Calculated properties

| Compound | Functional | Remark | Formation energy of the Ir vacancy [eV] | Formation energy of the Ir self-interstitial [eV] |
|---|---|---|---|---|
| Ir self-diffusion along the symmetric Σ5 [001] tilt boundary with (310) boundary plane in fcc Ir | PBEsol | the same calculation in r2SCAN missed its lab check | 1.59 | 1.73 |